## CuAuZnSiSe₄ (No. 82)
BEEF-vdW results
formation enthalpy: -0.31 eV per atom

## HfPtZn (P$\bar{6}$2m)
rSCAN results
remark: doubtful: it includes the strain energy of another functional's geometry
formation enthalpy: -0.88 eV per atom

## Ga$_{3}$PSb$_{2}$ (P3m1)
GAM results
formation enthalpy: -0.15 eV per atom

## LaScPS (R3m)
SCAN results
remark: doubtful: it includes the strain energy of another functional's geometry
formation enthalpy: -2.04 eV per atom

## TiPtRu$_{2}$ (P4/mmm)
PET-OMat-S (machine-learned potential) results
formation enthalpy: -0.47 eV per atom

## Zr$_{2}$PtPdSi$_{2}$ (P$\bar{6}$m2)
PBEsol results
formation enthalpy: -0.95 eV per atom

## Hf2PtS6 (P-3m1)
rVV10 results
formation enthalpy: -1.28 eV per atom

## In$_{2}$Sc$_{3}$P$_{3}$N$_{2}$ (C2/m)
r2SCAN results
formation enthalpy: -0.90 eV per atom